DFT results

formula & symmetry & system & method & result & experimental value \\
\hline
CaGa2S4 & Fddd & - & r²SCANh & high-frequency dielectric constant ε$_∞$ 4.98; lowest zone-center optical phonon frequency 55 cm^-1; frequency of the highest optical mode at the Γ point (LO–TO splitting included) 418 cm^-1 & - \\
L12 Ni$_3$Si & - & spin-orbit: if heavy & r2SCAN & r2SCAN resistivity of a square wire of width 8 nm at room temperature, including any spin-orbit correction 61.6 μΩ-cm & - \\
Ca1 Ge7 Rh3(11$\bar{2}$3) surface & R$\bar{3}$c & - & r²SCAN+rVV10 & work function Φ 4.18 eV & - \\
Li7 O6 Ta1 & R3 & - & HSE06 & calculated VBM–CBM gap 6.12 eV & - \\
Hf1 La4 N5 & I4 & - & r2SCAN & shear modulus 68 GPa; modulus of elasticity in tension 174 GPa & - \\
Mn3 Ni1 Zr2 & R$\bar{3}$m & - & r2SCAN & calculated density 7.03 g/cm3; energy above the convex hull of competing phases 0 meV/atom; cohesion energy 4.53 eV per atom; total DOS at the Fermi energy 0.55 per eV per atom & - \\
Ag1 Bi3 & Imm2 & - & r²SCAN+rVV10 & ω$_p$,a 7.05 eV; ω$_p$,b 4.88 eV; ω$_p$,c 5.67 eV; max. eigenvalue of the ω$_p$ tensor 7.05 eV & - \\
B2 RuSi & - & - & r2SCAN & formation enthalpy -0.65 eV per atom & RuSi (phase not stated): formation enthalpy = -67 kJ/mol (298 K) \\
Bi1 Ca1 La1 O6 Sr1 & P2$_1$ & temperature: 300 & r2SCAN & phonon thermal conductivity along the c axis at room temperature from r2SCAN Boltzmann transport calculations 2.06 W/(m K) & - \\
Hf5B6 & Cmmm & - & r2SCAN & bulk modulus 215 GPa & - \\
Au1 Rb1 S2 Zn1 & Cccm & - & HSE06 & calculated VBM–CBM gap 2.76 eV & - \\
Na2 Ni1 S2 & Cmc2$_1$ & - & HSE06+D3 & highest Γ-point phonon frequency without LO–TO splitting (HSE06) 404 cm^-1; absolute Raman efficiency of the dominant line above 50 cm⁻¹ at the HSE06 level 214.8 10⁻⁹ per cm and steradian; fraction of the total integrated Raman intensity in the strongest peak (HSE06) 29 %; sum of HSE06 scattering efficiencies of all Raman peaks above 50 cm⁻¹ excluding longitudinal optical phonons 729.1 10⁻⁹ per cm and steradian; position of the strongest Raman peak (HSE06) 362 cm^-1 & - \\
Ba2 S3 & C2/c & - & r2SCAN & r2SCAN electronic dielectric constant 4.76 & - \\
Y2InN & P63/mmc & - & r2SCAN & spin polarization of the current (negative for minority spin) 0.00 %; minimum plasma frequency over all directions 2.05 eV; max. eigenvalue of the ω$_p$ tensor 4.70 eV; resistivity–mean free path product 15.7 10⁻¹⁶ Ω m²; resistivity–mean free path product along the most favorable axis 11.7 10⁻¹⁶ Ω m²; (ρλ)_max (worst axis) 49.7 10⁻¹⁶ Ω m² & - \\
Ba2Co2AlF11 & P32 & - & r²SCAN+U & calculated density 4.78 g/cm3; energy above the convex hull of competing phases 32 meV/atom & - \\
As1 Li1 O6 Te1 & P$\bar{3}$1c & - & Boltzmann equation in r²SCAN & mean relative phonon linewidth at room temperature (BTE, r2SCAN) 8.06 % & - \\